{"compound": "ScYLi₂Se₄", "space_group": "P2/m", "method": "BLYP", "theoretical largest spacing between adjacent energy levels near the Fermi level [eV]": 1.437, "theoretical E_LUMO − E_HOMO [eV]": 1.437}
{"compound": "Bi₄CaSrBa₂Li₄", "space_group": "C2/m", "method": "r²SCAN+D3(BJ)", "remark": "doubtful: it includes the strain energy of another functional's geometry", "ΔH_f [eV per atom]": -1.01}